Calculated properties

At the r2SCAN+D3(BJ)-ATM level, Cu5Ga in Cmmm (+2% biaxial strain in the (001) plane, other dimensions held) shows a density of states within about 0.2 eV of the Fermi level of 0.310 states/eV per atom, an energy relative to the unstrained cell of 9.411 meV/atom and a mean in-plane stress, positive in tension of 6.043 GPa.

According to vdW-DF-cx, Al₆PdCa in P4/mmm, tetragonal ((001)-plane biaxial strain: -2.4%) has a density of states within about 0.2 eV of the Fermi level of 0.306 states/eV per atom and a mean in-plane stress, positive in tension of -2.425 GPa.

According to r2SCAN+SOC, La2PdSi3 in Pmm2 (+3% biaxial strain in the (001) plane) has a density of states within about 0.2 eV of the Fermi level of 0.404 states/eV per atom.

According to rSCAN, RuNiCaSi₂ in I-4m2, tetragonal has a density of states within about 0.2 eV of the Fermi level of 0.345 states/eV per atom.